DFT-HSE06 predicts that monoclinic Ba2 Bi1 Lu1 O6 (C2/m) has a theoretical largest E<sub>g</sub> near the Fermi energy of 3.562 eV and a theoretical ε(lowest unoccupied) − ε(highest occupied) of 3.562 eV.